Calculated properties

AlB2-type VB2 (P6/mmm, hexagonal) (no grain boundaries, completely diffuse surface scattering, orientation average) was studied in r2SCAN + a Boltzmann size-effect model (remark: not checked against measurements; its bulk resistivity comes from a calculation that missed its lab check), where its thin-film resistivity at 295 K (5 nm thick) equals 15.0 μΩ cm, its thin-film resistivity at 295 K (10 nm thick) equals 11.6 μΩ cm, its thin-film resistivity at 295 K (20 nm thick) equals 9.74 μΩ cm and its thin-film resistivity at 295 K (50 nm thick) equals 8.68 μΩ cm.
The reaction Hf-O-H* + ZnEt2 → Hf-O-ZnEt* + C2H6 (next cycle's ligand exchange; following O-H* + HfCl4 → O-HfCl3* + HCl and then O-HfCl3* + H2O → O-HfCl2(OH)* + HCl and then O-HfCl2(OH)* + H2O → O-HfCl(OH)2* + HCl and then O-HfCl(OH)2* + H2O → O-Hf(OH)3* + HCl; the grafted Hf is bonded to one O and one OH of the surface) on α-cristobalite SiO2(101) with 4.9 single silanols per nm² (1.63 nm² cell) was studied in HSE06-D3(BJ)//r2SCAN+rVV10 (remark: r2SCAN+rVV10 missed its lab check on barriers), where its activation barrier (from the adsorbed state) equals 0.90 eV, its transition-state energy (relative to the separated reactants) equals 0.13 eV, its reverse barrier (from the adsorbed products) equals 1.69 eV and its overall barrier (largest rise from any state to a later one, desorption included) equals 0.90 eV.
Within rev-vdW-DF2, a single Cl-for-Sc substitution 0.2 Å under the mixed Al–Sc termination of Al3Sc(111) (Cl displaced from the lattice site after relaxation) is found to have a height of Cl above the clean surface's top atoms of 1.46 Å, a displacement of Cl from the lattice site of 2.35 Å, a distance from Cl to the nearest Al of 2.38 Å, a Bader charge of Cl of -0.90 e and a largest displacement of a host atom of 0.21 Å.
CH3C(CH2)N on Al-terminated θ-CuAl2(001) was studied in rev-vdW-DF2, where its shortest bond from adsorbate C to surface Al equals 2.20 Å, its shortest bond from adsorbate N to surface Al equals 1.90 Å, its longest C-H bond length within the adsorbate equals 1.10 Å, its longest C-C bond length within the adsorbate equals 1.51 Å and its C-N bond length within the adsorbate equals 1.35 Å.
Within LAK on r2SCAN geometries, an In atom (bonded to 6 O; 3.04 Å from the defect) at interstitial H (charge -1; as a hydroxyl; nearest metals In at 2.7 Å, In at 2.8 Å, In at 2.8 Å, In at 2.8 Å and In at 2.9 Å) in amorphous indium-zinc oxide (5:1 In:Zn) (remark: such values missed their lab check, which had only other elements; a learned potential made the glass; metals trap two of the electrons, and in HSE06 such forms are almost never as stable as charge +1; includes a lasting rearrangement of the glass) is found to have a quadrupole coupling C_Q of ¹¹⁵In of -129 MHz.
Ga-doped wurtzite Al0.67Sc0.33N with Ga on 8.33% of cation sites ((0001)-oriented film at 0% biaxial strain, single Al28Sc16Ga4N48 special quasirandom structure) was studied in r2SCAN+rVV10, where its mean Born effective charge of Al (perpendicular to c) equals 2.64 e, its mean Born effective charge of Al (along c) equals 2.76 e, its mean Born effective charge of Sc (perpendicular to c) equals 3.00 e, its mean Born effective charge of Sc (along c) equals 3.25 e, its mean Born effective charge of Ga (perpendicular to c) equals 2.65 e and its mean Born effective charge of Ga (along c) equals 2.85 e.
Tetrakis(dimethylamido)molybdenum adsorbed on a full inhibitor layer of bis(dimethylamino)dimethylsilane (bound by SiMe2(NMe2)2 → SiC4H12N* + C2H6N*; 1.1 per nm²), less one molecule per cell, on TiN (100), bare (1.78 nm² periodic slab model) was studied in r2SCAN+rVV10, where its shortest distance from the molecule's N to the surface's Ti equals 2.14 Å, its height of the precursor's Mo above the undisturbed layer's top heavy atom equals -0.7 Å and its net Bader charge of the adsorbed molecule equals -0.72 e.
Within LAK on r2SCAN geometries, an In atom (neighbours O at 2.10, 2.14, 2.15 and 2.29 Å; H at 1.85 Å; nearest metal Ga at 3.08 Å; 1.85 Å from the defect) at an O vacancy holding one H (charge +1; as H on metal; the missing O was bonded to 2 In and 2 Ga; nearest metals Ga at 1.8 Å, Ga at 2.2 Å, In at 2.3 Å, In at 2.7 Å and Ga at 3.5 Å) in amorphous indium-gallium oxide (1:2 In:Ga) (remark: such values missed their lab check, which had only other elements; a learned potential made the glass; includes a lasting rearrangement of the glass) is found to have a quadrupole coupling C_Q of ¹¹⁵In of 116 MHz and a field-gradient asymmetry η of 0.36.
Within DFT (PBEsol), argon diffusing interstitially in zinc-blende Si0.5Ge0.5 (an ordered alloy, path: the lowest for long-range travel, charge 0) (remark: not checked against measurements) is found to have a lowest principal value of the saddle's elastic dipole less the ground state's orientation average (positive if it expands the crystal) of -12.5 eV, a middle principal value of the saddle's elastic dipole less the ground state's orientation average (positive if it expands the crystal) of 7.3 eV and a highest principal value of the saddle's elastic dipole less the ground state's orientation average (positive if it expands the crystal) of 7.3 eV.
Rh(CH2CHCH2)2 adsorbate on Si-terminated RhSi(011) with the MnP structure (lattice axes b < a < c) was studied in rev-vdW-DF2, where its shortest bond from adsorbate Rh to surface Si equals 2.56 Å, its shortest bond from adsorbate Rh to surface Rh equals 2.73 Å, its shortest bond from adsorbate C to surface Si equals 1.92 Å, its longest Rh-C bond length within the adsorbate equals 2.23 Å and its longest C-C bond length within the adsorbate equals 1.51 Å.
Within r2SCAN+rVV10, wurtzite AlN with Lu on 16.7% of the cation sites ((0001) film at -3% biaxial strain, one quasi-random Al40Lu8N48 cell) (remark: not checked against measurements) is found to have a lattice constant a of 3.111 Å and a lattice constant c of 5.168 Å.
Within r2SCAN meta-GGA, InGaZnO4 (R3m) with Ta on 25% of the In sites (3.1×10²¹ cm⁻³) (crystal with Ga and Zn in separate layers, periodic array of neutral dopants, at the undoped r2SCAN lattice) (remark: not checked against measurements) is found to have a mean linear lattice strain if the cell were freed of 0.346 %, a lattice strain along c if the cell were freed of 0.057 %, a lattice strain perpendicular to c if the cell were freed of 0.490 %, a linear lattice strain per dopant density of 1.13 Å³ and a calculated change in the band gap from the dopants' lattice strain alone of -0.033 eV.
MoCl5_ads → MoCl4_ads + Cl_ads on silicon-terminated Mo5Si3(110) was studied in harmonic transition-state theory on rev-vdW-DF2 (remark: this method missed its lab check on barriers; it probably has a faster way to split), where its log10 of the forward rate constant in s⁻¹ (200 °C) equals 11.6, its log10 of the forward rate constant in s⁻¹ (300 °C) equals 11.8, its log10 of the forward rate constant in s⁻¹ (400 °C) equals 12.0 and its log10 of the reaction probability per collision from the gas (300 °C) equals 0.0.
Within HSE06-D3(BJ)//r2SCAN+rVV10, the reaction [C4H9S]* + MoO2Cl2 → Cl* + [C4H9S]MoO2Cl at a full inhibitor layer of butanethiol (bound by BuSH + OH* → C4H9S* + H2O; 5.2 per nm²), less one molecule per cell, on amorphous InGaZnO4 surface bearing 6.9 OH groups per nm² (1.16 nm² periodic slab model) (remark: not checked against measurements; one patch of a glass that a learned potential made; the separated products may be too high; the slab has a lower form) is found to have a reaction energy (from the separated reactants to the separated products) of 0.21 eV.
gaseous 1,3,5-C6H3F3 (name: 1,3,5-trifluorobenzene) was studied in binary-encounter-Bethe (BEB) theory on Hartree-Fock orbitals with an ωB97M-V threshold (remark: not checked against measurements), where its electron-impact ionization rate coefficient (Maxwellian electrons, kT = 2 eV) equals 2.6e-16 m³/s, its electron-impact ionization rate coefficient (Maxwellian electrons, kT = 3 eV) equals 2e-15 m³/s, its electron-impact ionization rate coefficient (Maxwellian electrons, kT = 5 eV) equals 1.3e-14 m³/s and its electron-impact ionization rate coefficient (Maxwellian electrons, kT = 10 eV) equals 7e-14 m³/s.
Within CCSD(T)//ωB97X-D3(BJ), gaseous IrF(NH2) (name: amidofluoroiridium) (remark: not checked against measurements) is found to have an anion vertical detachment energy of 2.31 eV.
Within r2SCAN meta-GGA, a Co_Mo center in MoC (P-6m2, hexagonal) (rich limits from the elemental reference phases or the onset of spontaneous vacancy formation, neglecting secondary compound phases) (remark: not checked against measurements) is found to have a solution energy (Mo-rich, Co from bulk Co) of 2.75 eV and a solution energy (C-rich, Co from bulk Co) of 2.32 eV.
CH3Cl on Mo(321) was studied in optB88-vdW//rev-vdW-DF2 (remark: the same calculation in rev-vdW-DF2 missed its lab check), where its adsorption energy (negative if bound) equals -0.89 eV and its formation energy (against CH4(g), HCl(g) and H2(g)) equals -0.07 eV.
cubic Laves phase SrPd2 (DFT-r2SCAN optimised crystal structure) was studied in r2SCAN meta-GGA, where its product ρλ of resistivity and mean free path (constant mean free path) equals 31.4 ×10⁻¹⁶ Ω m².
A W_Si center in 4H-SiC (Si_k site, net magnetic moment 0 μB when the charge is +2 and 1 μB when it is +1) was studied in r2SCAN meta-GGA (remark: from an extrapolated curve; such barriers missed their lab check, and real ones can be far lower), where its classical capture barrier from the configuration-coordinate curves (electron capture at charge +2) equals 2.07 eV.
Within r2SCAN+rVV10, an M-phase (P21/c) ZrO2 (011) film with 8 layers of metal ions and vacuum on both sides (clean surface, 1×2 supercell) (remark: not checked against measurements) is found to have a mean cation Bader charge in cation layer 1 (counted from the surface, mean of both faces) of 2.60 e, a mean cation Bader charge in cation layer 2 (counted from the surface, mean of both faces) of 2.66 e, a mean cation Bader charge in cation layer 3 (counted from the surface, mean of both faces) of 2.67 e and a mean cation Bader charge in cation layer 4 (counted from the surface, mean of both faces) of 2.67 e.
Within ωB97M-V/C-PCM//B3LYP-D4, the aqueous cleavage of the In-O bond of In(OH)2(H2O)-OIn(OH)2(H2O) (a cluster model of In2O3) by H3PO4 (3 further explicit waters, etchant at 1 mol/L, a path on which the metal first binds the new group) (remark: this method missed its lab check; the change with temperature is unreliable; the metal has fewer neighbors than in many solids, so may react far more easily than its film; the metal may hold too few waters; ωB97M-V's barriers on metals are below measured ones; forms with a further bridge, which can be much lower, were left out) is found to have a log10 of the Eyring rate per bond in s⁻¹ (80 °C, 1 mol/L of etchant) of 5.9 and a log10 of the Eyring rate per bond in s⁻¹ (160 °C, 1 mol/L of etchant) of 7.2.
Within r2SCAN meta-GGA, an In atom (bonded to 6 O; 3.52 Å from the defect) at an O vacancy holding two H (charge +2; as one H on metal and a hydroxyl; the missing O was bonded to 4 In; nearest metals In at 2.0 Å, In at 2.1 Å, In at 2.7 Å, In at 2.8 Å and In at 3.8 Å) in a-In2O3 (remark: not checked against measurements; a learned potential made the glass; without the cell's charged background, about 0.2 eV higher per unit of positive charge; with the core hole its sign may differ) is found to have an initial-state In 1s binding-energy shift (relative to its element's mean in the defect-free film) of -0.22 eV and an initial-state In 1s binding-energy shift (relative to the same atom without the defect) of -0.04 eV.
H-atom loss on electron ionization of gaseous P(O)H2 (products: P(O)H⁺ + H + 2 e⁻) was studied in PBE0-D3(BJ)//ωB97X-D3(BJ) (remark: not checked against measurements), where its thermochemical threshold energy at 0 K equals 12.43 eV.
a peroxide defect (q = +2) formed by hole self-trapping in amorphous Ga-Zn oxide with Ga:Zn = 5:1 (within a few Å of a VBM O site (initial bond lengths: O–Ga 1.83 and 1.84 Å, O–Zn 2.01 Å), E_F = E_CBM, vs. pristine film) was studied in DD-PBE0 (remark: a learned potential made the glass; not checked against measurements, and a related check on crystals missed; one site in one model), where its formation energy (charge +2) equals 6.48 eV.
Within r2SCAN+rVV10, the reaction SiMe3(OMe) → SiMe3* + OMe* (SiMe3(OMe) = methoxytrimethylsilane) on clean Cu(111) (0.88 nm² periodic slab model) is found to have a Si-O distance at the transition state (a bond that the reaction breaks) of 2.10 Å and a lower bound on the transition state's imaginary frequency of 139 cm-1.
Within collision-limit rate theory on PBE0-D3(BJ)//ωB97X-D3(BJ), the exchange reaction HfF4(g) + AlH3(g) → HfHF3(g) + AlH2F(g) (remark: not checked against measurements; no saddle was found, and the real rate may be far lower; the pair may be trapped as a complex) is found to have a log10 of an upper bound on the rate constant in cm³ molecule⁻¹ s⁻¹ (100 °C, high-pressure limit) of -12.2, a log10 of an upper bound on the rate constant in cm³ molecule⁻¹ s⁻¹ (200 °C, high-pressure limit) of -11.3, a log10 of an upper bound on the rate constant in cm³ molecule⁻¹ s⁻¹ (300 °C, high-pressure limit) of -10.7 and a log10 of an upper bound on the rate constant in cm³ molecule⁻¹ s⁻¹ (400 °C, high-pressure limit) of -10.3.
Within HSE06 (partly with r2SCAN force constants) + T-matrix and Boltzmann transport, an As_i center in cubic BN (+3 charge state, 1 × 10²⁰ defects per cm³, excluding phonon scattering by free carriers) (remark: the same calculation in r2SCAN missed its lab check on dopants that give free carriers; the defect's scattering is probably a little low) is found to have a lattice thermal conductivity at 300 K (with only the defect's force-constant change, as if it had no mass) of 326 W/(m K).
a free pair of neutral calcium and nickel atoms (lowest-energy electronic solution found, vs. two non-interacting atoms) was studied in scalar-relativistic LDA (remark: not checked against measurements), where its interaction energy (0.5 Å apart) equals 1040.7 eV, its interaction energy (0.6 Å apart) equals 540.0 eV, its interaction energy (0.7 Å apart) equals 290.4 eV, its interaction energy (0.8 Å apart) equals 165.1 eV, its interaction energy (0.9 Å apart) equals 97.84 eV and its interaction energy (1 Å apart) equals 58.60 eV.
Within PBE0-D3(BJ)//ωB97X-D3(BJ), the formation of SiH2ClSiCl3 from SiCl4 and SiH2 via gas-phase insertion is found to have a reaction enthalpy at 298 K of -246.1 kJ/mol.
Within HSE06 + Boltzmann transport with a constant mean free path, L12 YTl3 (DFT-r2SCAN optimised crystal structure) (remark: not checked against measurements) is found to have a transverse orbital magnetoresistance Δρ/ρ (averaged over three axes, with field times mean free path at 100 T nm) of 3.4 %, a transverse orbital magnetoresistance Δρ/ρ (averaged over three axes, with field times mean free path at 1000 T nm) of 53 %, a longitudinal orbital magnetoresistance Δρ/ρ (averaged over three axes, with field times mean free path at 100 T nm) of 1.8 % and a longitudinal orbital magnetoresistance Δρ/ρ (averaged over three axes, with field times mean free path at 1000 T nm) of 29 %.
Within r2SCAN on r2SCAN+rVV10 geometries, reacted AlH3(NMe3) (split into C3H9AlN (on Ir) and 3 × H (on Ir)) on clean Ir(111) (adsorption density 0.98 nm⁻²) (remark: other products may be lower) is found to have a work function with the adsorbate of 2.62 eV.